Calculated properties

the reaction Ru(Me-amd)2(CO)2* → Ru(CH3NC(CH3)NCH2)(Me-amd)(CO)2* + H* on Ru(0001) precovered with 3.8 NH per nm², 1.59 nm² cell, Me-amd: N,N'-dimethylacetamidinate by rev-vdW-DF2 (remark: this method missed its lab check on clean surfaces' barriers; the clean surface was searched harder than the layer) -> energy of the transition state less that on the clean surface, both relative to the gas 1.08 eV
fourth intermediate in the aqueous cleavage of the Si-Si bond of SiF3-Si(SiH3)(GeH3)2 (a cluster model of SiGe) by HF2⁻, 3 further explicit waters, etchant at 1 mol/L, associative path; at this point: with the bond broken and a new group on the center by B3LYP-D4/C-PCM -> Si-Si distance (bond to the leaving group) 4.509 Å, Si-O distance (new bond) 1.893 Å, angle between the new bond and the bond to the leaving group 38 degrees
In-Ga-Zn oxide (amorphous, 3:2:1 metal atomic ratio), Zn atom (bonded to 4 O; 2.96 Å from the defect) at interstitial H (charge -1; as H on metal; nearest metals In at 1.8 Å, Ga at 2.4 Å, Ga at 2.9 Å, In at 2.9 Å and Zn at 3.0 Å) by HSE06 on r2SCAN geometries (remark: such values missed their lab check; a learned potential made the glass; usually not the lowest form at this charge) -> quadrupole coupling C_Q of ⁶⁷Zn 23.4 MHz
N2H4* → NH2NH* + H* on Rh(211) already carrying 5.6 × 10¹⁴ Cl adatoms/cm², simulation cell of 1.07 nm² in the surface plane by harmonic transition-state theory on r2SCAN+rVV10//rev-vdW-DF2 (remark: the same calculation in rev-vdW-DF2 missed its lab check on clean surfaces' barriers; the layer rearranges into a higher form than its reference, and a lower one may exist; any barrier to entering the layer is left out; the slab's lower magnetic state isn't used) -> log10 of the reaction probability per collision from the gas (300 °C, if the layer doesn't block it) 0.0
beta-Ga2O3 (C2/m, no. 12), C(O)-Mg(Ga) associate, charge +2, spin 1/2, on the O site with 3 Ga at a mean 1.91 Å and the Ga site with 6 O at a mean 2.00 Å, about C1 symmetry, nucleus: Ga with 4 O at 1.79 to 1.95 Å, 2.59 Å from the atom with the most spin by DD-PBE0 on HSE06 geometries (remark: the isotropic part lacks core polarization) -> isotropic ⁶⁹Ga hyperfine coupling a 97.4 MHz, axial ⁶⁹Ga hyperfine coupling b (A∥ = a + 2b) 6.11 MHz
Mn substituting for Ni at the coincidence interface of NiAl(110) with two sheets of graphene, one solute atom per 1.04 nm², matched at 9:20 surface cells, rotated by 30°, graphene strained by 0.8% and -1.2% by RPBE+D4 (remark: not checked against measurements; an idealized interface, with no sites tried inside the graphene) -> segregation energy from a substitutional site in bulk NiAl (negative if bound) (most stable site) -0.29 eV
In on Si's site near the interface of amorphous SiO2 on amorphous InGaZnO4, 2.1 Å into the amorphous SiO2 from interface 1, at a site bonded to 4 O, Fermi level at the VBM of amorphous InGaZnO4, against tetragonal In and Si by DFT-r2SCAN (remark: one site in one model; not checked against measurements) -> formation energy (charge 0) 7.12 eV
gas-phase formation of Nb(SiCl3)I4 and HI from NbI5 and SiHCl3 by silylation by ωB97M-V//ωB97X-D3(BJ) (remark: not checked against measurements) -> activation enthalpy at 298 K (from separated reactants, singlet path) 101.0 kJ/mol
amorphous InGaZnO4 (cooled at 3 K/ps), O atom (bonded to 2 In and 2 Zn; 2.76 Å from the defect) at an O vacancy (charge 0; the missing O was bonded to 2 In and 2 Zn; nearest metals In at 1.9 Å, In at 1.9 Å, Zn at 2.2 Å, Zn at 2.3 Å and Ga at 3.4 Å) by DFT-r2SCAN (remark: not checked against measurements; a learned potential made the glass; with the core hole its sign may differ) -> initial-state O 1s binding-energy shift (relative to its element's mean in the defect-free film) 0.35 eV, initial-state O 1s binding-energy shift (relative to the same atom without the defect) 0.27 eV
thermal atomic layer deposition of iridium on the Ir(211) surface from IrCp(C2H4)2 followed by O2 and then H2, doses: 10 Pa for 2 s then 100 Pa for 10 s then 100 Pa for 10 s, with 5 s purges by a mean-field microkinetic model on r2SCAN+rVV10//rev-vdW-DF2 (worse than guessing on published processes) (remark: this model missed its lab check; every site acts as a step edge in the model; the precursor already loosens a ligand as it lands; the model has no sink for the precursor's carbon, so any that stays limits growth; the window has gaps) -> lowest temperature of the ALD window (scanned from 50 to 400 °C) 75 °C
(-111)-oriented monoclinic HfO2 after surface hydroxylation (2.3 × 10¹⁴ terminal and 2.3 × 10¹⁴ bridging OH groups/cm²), C atom (in C5H12CuSi; bonded to H, C, Si and Cu) of the adsorbed product of the step O-H* + Cu(hfac)(vtms) → O-Cu(vtms)* + Hhfac (vtms = vinyltrimethylsilane), surface concentration Γ = 0.76 nm⁻² by r2SCAN ΔSCF on r2SCAN+rVV10 geometries (remark: not checked against measurements; the product may have lower forms; less sure, as electrons probably drifted into a level that the hole pulls down) -> core-level C 1s binding-energy shift (relative to C bonded to H, C, Si and Cu in gaseous Cu(hfac)(vtms)) -0.82 eV, final-state (screening) part of the C 1s shift (relative to C bonded to H, C, Si and Cu in gaseous Cu(hfac)(vtms)) -0.89 eV
a-SiO2 terminated by OH at an areal density of 4.1 nm⁻², band of the Si-O stretch of OH bonded to Si (the lower in wavenumber of 2 such; one mode per cell) at the reacting site before the step O-SiHCl2* + H2O → O-SiHCl(OH)* + HCl (earlier: SiHCl3 binds at O-H and loses Cl as HCl), lateral cell size 1.5 nm² by DFT-PBEsol (remark: one small patch, and a learned potential made the glass) -> mean length of the stretching bonds 1.638 Å
monoclinic ZrO2, Cl(O)-Y(Zr) associate, charge +1, spin 1/2, on the O site with 3 Zr at a mean 2.09 Å, about C1 symmetry, nucleus: Cl with 2 O at 2.37 to 2.70 Å, 3 Zr at 2.47 to 3.03 Å and 1 Y at 2.74 Å, part of the defect, 2.37 Å from the atom with the most spin by PBEsol on HSE06 geometries (remark: this charge is never the stable one; the sign means little, as η is near 1) -> quadrupole coupling eQVzz/h of ³⁵Cl -21.8 MHz
freestanding HfO2 membrane with (001) faces and 6 cation layers, derived from the monoclinic P21/c polymorph, unpassivated slab, 2×1 in-plane supercell, 1 Y in place of Hf and 1 H interstitial per 53 Å², dopants in the second cation plane by LDA on r2SCAN+rVV10 geometries (remark: not checked against measurements; includes a move of the H to the surface) -> solution energy (taking up bixbyite Y2O3 and H2O and giving off monoclinic HfO2) -1.065 eV per Y, change on doping in the vacuum-level step (face near the dopants minus far face) -0.96 eV
atomic P adsorbed on Mo/Si-terminated tetragonal MoSi2(110) by rev-vdW-DF2 -> shortest bond from adsorbate P to surface Si 2.24 Å, shortest bond from adsorbate P to surface Mo 2.85 Å
fluorine solute at the Σ11[1-10](113) symmetrical tilt grain boundary in face-centered cubic gold, 1 solute atom per 0.71 nm² by RPBE (remark: the same calculation in r2SCAN missed its lab check) -> segregation energy from a substitutional site in bulk Au (negative if bound) (most stable site) -0.16 eV